Within HSE12, BaCo2Si [#194] is found to have a density of states within about 0.2 eV of the Fermi energy of 0.239 states/eV per atom, a spin polarization around the Fermi energy of -9.72 % and a maximum local spin moment of 1.980 Bohr magnetons.